H interstitial near the amorphous SiO$_{2}$/amorphous InGaZnO$_{4}$ interface, depth of 3.5 Å in amorphous InGaZnO$_{4}$ from interface 1, 1 O neighbor(s) in charge state +1, 1 Ga neighbor(s) in charge state -1 by TASK (remark: one site in one model; shallow levels aren't counted) => stable charge across the gap of amorphous InGaZnO4 1 e